1. Sc8PdZn2 (C2/m): r2SCAN meta-GGA shear modulus G 27.1 GPa, Young modulus 72.0 GPa, ν 0.33, ρ 4.24 g/cm^3, bulk modulus B 70.2 GPa, universal elastic anisotropy index 1.6
2. LiTlCo2F8 (Cmmm): HSE06 hybrid DFT maximum absolute local magnetic moment on Co (atomic-sphere integration) 2.64 μB